DFT results

We ran r2SCAN+U on Mn<sub>3</sub>CrO<sub>6</sub> in R-3 (calculated at 600 K) and found that its cubic forces at classical thermal displacements percent of harmonic is 20, its four phonon percent of heat carrying phonons scattering is 13 and its tunnelling percent of conductivity is 24. We ran r2SCAN on omeiite (OsAs2) in Pnnm (at 600 K) and found that its cubic forces at classical thermal displacements percent of harmonic is 16, its four phonon percent of heat carrying phonons scattering is 7 and its tunnelling percent of conductivity is 1.